Simulation summary

third transition state in the aqueous cleavage of the Si-N bond of SiH(NH2)2-NHSiH3 (a cluster model of hydrogen-rich nitride or polysilazane) by water (helped by H3PO4), 3 further explicit waters, etchant at 1 mol/L, associative path; at this point: Si-O forms / B3LYP-D4/C-PCM / r(Si–N_leaving) 1.767 angstrom / imaginary frequency (absolute value) 80 cm^-1 / length of the forming Si–O bond 2.524 angstrom / angle between the forming bond and the leaving-group bond 176 °
pristine monoclinic ZrO2(-111), C atom (bonded to 3 H and C) of intact adsorbed EtSH, coverage 0.75 per nm² / r²SCAN ΔSCF on r²SCAN+rVV10 geometries (remark: its lab check passed, but had no case like this) / C 1s core-electron binding energy (CEBE) from the adsorbate-free substrate's vacuum level on a scale anchored to one measured line 290.16 eV
the reaction MoCpN(CO)2* → MoCpN(CO)* + CO* on Mo(110) / harmonic transition-state theory on rev-vdW-DF2 (remark: this method missed its lab check on barriers) / decadic logarithm of the forward rate coefficient in s⁻¹ at 200 °C 2.3 / decadic logarithm of the forward rate coefficient in s⁻¹ at 300 °C 4.2 / decadic logarithm of the forward rate coefficient in s⁻¹ at 400 °C 5.6 / common logarithm of the rate constant of the back reaction in s⁻¹ per site, at 300 °C and unit coverages 7.8
the aqueous conversion of [Co(C2H7NO)(H2O)4]²⁺ (octahedral, quartet, ligand bound by 1 alcohol OH and 1 amine N, protonated at coordinated alcohol O) to [Co(C2H7NO)(H2O)5]²⁺ (octahedral, quartet, ligand bound by 1 amine N, protonated at alcohol O), balanced by liquid water; ligand, in any protonation state: ethanolamine / ωB97M-V/SMD//B3LYP-D4 with 12 explicit outer waters and a learned potential's vibrations (remark: not checked against measurements; unsure by about 10 kJ/mol) / Gibbs energy change under standard-state conditions at 25 °C 9.0 kJ mol⁻¹
gas-phase dissociative ionization e⁻ + Zr(OtBu) → Zr⁺ + OtBu + 2 e⁻ / B2GP-PLYP-D3(BJ)//ωB97X-D3(BJ) (remark: not checked against measurements; spin-contaminated; an atom's spin-orbit lowering may be too small) / Eth (thermochemical, 0 K) 11.53 eV
bimolecular gas-phase exchange CrO2Cl2 + Al(CH3)3 → CrO2(CH3)Cl + Al(CH3)2Cl / CCSD(T)//ωB97X-D3(BJ) (remark: not checked against measurements; its basis overbinds saddles with such heavy atoms, so the barrier is probably too low) / activation enthalpy at 298 K relative to the separated reactants on the singlet surface -1.4 kJ mol⁻¹
amorphous InGaZnO4 surface with an OH density of 6.9 nm⁻², reaction HfCl4 → HfCl3* + Cl* at a full inhibitor layer of (dimethylamino)trimethylsilane (bound by SiMe3(NMe2) + H* → SiC3H9* + C2H7N; 3.4 per nm²), less one molecule per cell,, 1.16 nm² cell, gas at 10 Pa / transition-state theory on optB88-vdW//r²SCAN+rVV10 (remark: not checked against measurements; from a constrained structure, not a true saddle; one patch of a glass that a learned potential made; the product can fall back, so it assumes a further step that takes 1 s; the slab has a lower form; the top may be a constrained point on the way into the layer; with estimated vibrations) / lg(r_net / s⁻¹) per site, competing pathways excluded, T = 150 °C 3.4 / lg(r_net / s⁻¹) per site, competing pathways excluded, T = 250 °C 2.4 / lg(r_net / s⁻¹) per site, competing pathways excluded, T = 350 °C 0.1
hole-induced peroxide defect (self-trapped holes, net charge +2) in amorphous In-Ga-Zn oxide of atomic ratio In:Ga:Zn = 3:1:1, on atoms within a few Å of an O site at the top of the valence band, originally bonded to Zn at 1.96 Å, In at 1.99 Å, In at 2.23 Å, Fermi level at the conduction band minimum, against the perfect film / r2SCAN (remark: a learned potential made the glass; not checked against measurements, and a related check on crystals missed; one site in one model; the holes would rather be in the valence band) / E_f (q = +2) 2.33 eV